DFT results

Ga$_2$AlP$_2$N (I$\bar{4}$m2) by HSE -> theoretical E$_g$ 1.53 eV
NaLiZnPbSe4 (Pc) by PET-OMat-S (machine-learned potential) -> lowest q = 0 optical phonon frequency ν$_{opt}$ (minus sign if imaginary) 34.99 1/cm
NaScRuH6 (F-43m) by GGA-PBEsol -> V/N 8.3 A^3/atom
InNbO$_4$ (I4$_1$md) by r²SCAN -> theoretical lowest direct band-gap energy E$_{dir}$ 2.705 eV
Ba$_2$Ag$_2$Al (Immm) by GGA-PBEsol -> D(E) averaged from about 0.2 eV below to about 0.2 eV above E$_F$ 0.686 states/eV per atom, isotropic shear modulus μ (Hill approximation) 14.79 GPa, Young's modulus (Voigt–Reuss–Hill average) 38.83 GPa, ν$_H$ 0.313, aggregate compressional wave velocity V$_P$ 3.004 km s⁻¹, S-wave velocity of the polycrystalline material 1.569 km s⁻¹
CrSnS$_2$ (R$\bar{3}$m) by HSE (remark: not the ground state) -> theoretical E$_g$ 0.00 eV
ZrNi$_2$Si$_2$ (I4/mmm) by PET-OMat-S (machine-learned potential) -> formation energy per atom -0.82 eV/atom
Zr3GeO8 (P-43m) by r²SCAN -> ρ 6.056 g/cm^3, mean nearest-neighbour (NN) spacing 1.960 Å, cell parameter a 5.066 Å, average Ge-site bond length (4 nearest neighbors) 1.782 Å
V$_3$S$_2$ (I4/mmm) by rVV10 -> V/N 15.2 A^3/atom
Ge$_2$TiF$_8$ (C2/m) by rVV10 -> V/N 14.6 A^3/atom
DyFe2O6 (P-31m) by CHGNet 0.3.0 (machine-learned potential) -> V/N 11.9 A^3/atom
BaGa2Te4 (P4/nbm) by GGA-PBEsol -> V/N 33.7 A^3/atom